First-principles data

clean TiN(100), reaction [C6H6N]* + GaMe3 → Me* + [C6H6N]GaMe2 (GaMe3 = trimethylgallium) at a full inhibitor layer of aniline (bound by aniline → C6H6N* + ½ H2; 4.5 per nm²), less one molecule per cell,, 1.78 nm² surface unit cell by r2SCAN+rVV10 → reacting Ga-N distance at the transition state 2.01 Å, reacting C-Ti distance at the transition state 2.20 Å, reacting Ga-C distance at the transition state 2.41 Å